CsCd2AlTe4 (P3121) / r2SCAN / ρ_calc: 5.06 g/cm³ / cohesive energy per atom: 2.67 eV atom⁻¹
SiSF8 (P1) / r2SCAN+rVV10 / ρ_calc: 2.61 g/cm³ / cohesive energy per atom: 4.01 eV atom⁻¹